Simulation summary

the thallium cerium yttrium selenide Tl3Ce2YSe6 (C2/m) was studied in r²SCAN+rVV10, where its formation energy from the elements equals -1.58 eV per atom. Within r2SCAN, SrIrGa2 (R-3m) is found to have a formation energy from the elements of -0.62 eV per atom.